DFT results

Task: estimate the DFT-PBEsol result for a neutral vacant Y site (Vac_Y) (next to 4 Zn) in Y4AgZn (P4/mmm) (calculated in a cell of 24 atoms).
Answer: density of states within about 0.4 eV of the Fermi level 1.143 states/eV per atom

Task: estimate the hybrid DFT (HSE06) result for a Sb substitutional on Sn (Sb_Sn) (site 2 of 2) in AgCu5Sn2 (Pmm2) (x_Sb = 25%).
Answer: density of states within about 0.4 eV of the Fermi level 0.188 states/eV per atom

Q: What does DFT (LDA) give for SnSi5C3Ge3 (Pmm2)?
A: The density of states within about 0.4 eV of the Fermi level is 0.101 states/eV per atom.

Task: estimate the DFT (r2SCAN) result for Ca2Zn7Ga (P-4m2).
Answer: density of states within about 0.4 eV of the Fermi level 0.389 states/eV per atom

Task: estimate the mBEEF result for the neutral Sn self-interstitial (Sn_i) in K2TaSnO6 (Fm-3m) (calculated in a cell of 30 atoms).
Answer: density of states within about 0.4 eV of the Fermi level 0.088 states/eV per atom

Task: estimate the DFT-PBEsol result for a vanadium substitutional on Al (site 2 of 2) in D022 TiAl3 (site fraction 1/27).
Answer: density of states within about 0.4 eV of the Fermi level 0.517 states/eV per atom

Q: What does hybrid DFT (HSE06) give for a Zr substitutional on Nb (Zr_Nb) (site 6 of 6) in Nb14PtSn (Cmmm) (x_Zr = 3.57%)?
A: The density of states within about 0.4 eV of the Fermi level is 0.808 states/eV per atom.

Q: What does OFR2 give for Sc5Sb4Se (Immm)?
A: The density of states within about 0.4 eV of the Fermi level is 0.304 states/eV per atom.

Q: What does vdW-DF-cx give for Co substituting for Fe in FeIrO4 (I41md) (1 in 4)?
A: The density of states within about 0.4 eV of the Fermi level is 0.539 states/eV per atom, the spin polarisation near the Fermi level is -2.28 %, the net spin moment of the cell is 1.225 μB and the largest spin moment on one atom is 1.079 μB.

Q: What does DFT-PBEsol give for Mo4Ru5Rh3Co4 (Fmm2)?
A: The density of states within about 0.4 eV of the Fermi level is 0.878 states/eV per atom, the shear modulus (Hill average) is 172.1 GPa, the Young's modulus (Hill average) is 435.0 GPa, the highest zone-centre vibration of the computed cell is 268.6 cm⁻¹, the energy of mixing from MoRu2Co and MoRh2Co in the Pmm2 structure is -12.15 meV/atom and the Poisson's ratio (Hill average) is 0.264.

Task: estimate the r2SCAN+rVV10 result for a Nb substitutional on Hf (Nb_Hf) in Hf2TiNi (P4/mmm) (site fraction 1/16).
Answer: density of states within about 0.4 eV of the Fermi level 0.966 states/eV per atom

Q: What does DFT-PBEsol give for W3Mo3Ni2 (P4mm)?
A: The density of states within about 0.4 eV of the Fermi level is 0.850 states/eV per atom.